Calculations on a 2D form of Sb4SeTe5 [#10] (2 layers) with PBE+D3(BJ) yield an IP of 4.72 eV.
Calculations on a (11-20)-oriented InAlPAs surface [#160] (8.2 Å film) with PBEsol yield an IP of 5.34 eV.
Calculations on a neutral S vacancy in a sheet of Al2SeS (36-atom cell) with PBE yield an IP of 5.56 eV.
Calculations on a (11-20)-oriented CuPt-ordered Ga2PAs surface (6.0 Å film) with PBE yield an IP of 5.19 eV.